First-principles data

wurtzite AlN doped with 4.17% Sc on the cation sites, no applied stress, one SQS realization with cell contents Al$_{46}$Sc$_2$N$_{48}$ / r2SCAN+rVV10 / lattice constant a: 3.122 Å / lattice constant c: 4.983 Å
c-In$_2$O$_3$, (O$_{i}$–O$_{i}$) defect complex, charge +1, spin 1/2, about C1 symmetry, nucleus: O with 1 O at 1.33 Å and 2 In at 2.20 to 2.31 Å, part of the defect and with the most spin / r2SCAN on HSE06 geometries / ¹⁷O quadrupolar coupling constant C$_Q$: 13.7 MHz / site spin magnetisation (Voronoi-cell integration): 0.519 electrons
amorphous Al2O3 with 7.2 OH per nm², reaction CF3C2H4SH → C3H4F3S* + H* (by S-H scission), 1.11 nm² cell, gas at 10 Pa / transition-state theory on rev-vdW-DF2//r2SCAN+rVV10 (remark: this method missed its lab check on sticking probabilities; a lower path may exist; one patch of a glass that a learned potential made; the slab has a lower form; with estimated vibrations) / log10(k/s⁻¹) from the adsorbed state at 250 °C: 4.1
Al$_7$GaN$_8$ (Cm, #8), point defect Na$_{i}$, ordered phase of the alloy / r2SCAN with HSE06 band edges (remark: the carriers may be the host's own; a lower state may be missing; a further charge may be stable) / only stable charge state: 1 e
decomposition of adsorbed SiCl$_3$N(C(CH$_3$)(NCH$_3$))(CH$_3$) to adsorbed N,N'-dimethylacetamidinate and adsorbed SiCl$_3$ over the Co/Si-terminated (100) surface of CoSi, Me-amd: N,N'-dimethylacetamidinate / rev-vdW-DF2 (remark: this method missed its lab check; DFT didn't follow the whole path) / apparent activation energy relative to the gas-phase reactant: -1.07 eV
the gas-phase reaction HfCl4(OMe2) → HfCl4 + Me2O / a collision-limit estimate on CCSD(T)//PBE0-D3(BJ) (remark: not checked against measurements) / log₁₀ of the upper-bound high-pressure-limit rate coefficient in s⁻¹ at 200 °C: 9.3 / log₁₀ of the upper-bound high-pressure-limit rate coefficient in s⁻¹ at 300 °C: 10.7 / log₁₀ of the upper-bound high-pressure-limit rate coefficient in s⁻¹ at 400 °C: 11.7
gas-phase dissociative electron attachment e⁻ + SbCl2(NMe2) → SbCl(NMe2) + Cl⁻ / B2GP-PLYP-D3(BJ)//ωB97X-D3(BJ) (remark: not checked against measurements) / thermodynamic threshold (T = 0 K): -0.04 eV
zinc-blende AlAs (F-43m), F migration by the interstitial mechanism, path: the lowest for long-range travel, charge -1 / PBEsol (remark: not checked against measurements) / migration energy ΔE$_m$: 1.24 eV / ΔV$_m$ (> 0 if the migration barrier rises under compression): 1.3 Å^3 / biaxial strain sensitivity of the activation energy for migration, (001) plane, tension positive, signed minimum over orientations: -78 meV/% / maximum ∂E$_m$/∂ε$_{biax}$ over orientations, (001) plane, tensile strain positive: 30 meV/% / lower limit over orientations of the slope of hopping barrier versus tensile strain, uniaxial loading along [110]: -97 meV/% / upper limit over orientations of the slope of hopping barrier versus tensile strain, uniaxial loading along [110]: 21 meV/%
otherwise adsorbate-free β2(2×4) GaAs(001), reaction Ga(CH3)2* → GaCH3* + CH3* (decomposition of an adsorbed fragment; the group's CH3 moves to a surface Ga atom that is two bonds from its site, and its Ga atom bonds to a surface As atom that is bonded to its site) at a threefold atom at the trench's edge and the dimer atom that it bears (Ga-CH3 and As-Ga(CH3)2), cell cross-section 2.55 nm² parallel to the surface / transition-state theory on r2SCAN+rVV10 (remark: this method missed its lab check on barriers; the surface rearranged as it relaxed) / log10(k/s⁻¹) at 400 °C: 3.6 / log10(k/s⁻¹) at 550 °C: 5.2 / log10(k/s⁻¹) at 700 °C: 6.3
amorphous HfO$_2$ with 6.7×10¹⁴ OH/cm², bis(ethylcyclopentadienyl)ruthenium adsorbed on a full inhibitor layer of 3-hexyne (bound by hexyne + H* → C6H11*; 2.5 per nm²), cell footprint 1.19 nm² / transition-state theory on HSE06-D3(BJ)//r2SCAN+rVV10 (remark: not checked against measurements; one patch of a glass that a learned potential made; with estimated vibrations) / Arrhenius desorption activation energy of the intact molecule at 250 °C: 0.64 eV / lg(k$_{des}$/s⁻¹), molecular desorption, T = 150 °C: 10.6 / lg(k$_{des}$/s⁻¹), molecular desorption, T = 250 °C: 12.1 / lg(k$_{des}$/s⁻¹), molecular desorption, T = 350 °C: 13.1
polar orthorhombic (Pca21) Hf0.5Zr0.5O2 with Gd on 6.25% of the cation sites and compensating vacancies on 1.56% of the O sites, (111) film at +2% biaxial strain, one quasi-random Hf15Zr15Gd2O63 cell, single domain, axis 1 the long one and 3 along the polarization as counted from fluorite / r2SCAN (remark: not checked against measurements) / elastic constant C$_{44}$: 76 GPa / elastic constant C$_{55}$: 49 GPa / elastic constant C$_{66}$: 91 GPa
cubic diamond (C), point defect Ca$_{C}$, net charge -1, 1 unpaired e⁻, 1E20 defects/cc, temperature 300 K, relaxation-time approx., free-carrier scattering omitted / HSE06 (partly with r2SCAN force constants) + T-matrix and Boltzmann transport (remark: the same calculation in r2SCAN missed its lab check on dopants that give free carriers; leaves out scattering by the defect's spin or reorientation; from a small supercell, whose images affect the defect strongly) / frequency below which phonons carry 50% of the heat: 9.8 THz / phonon MFP at 50% thermal conductivity accumulation: 200 nm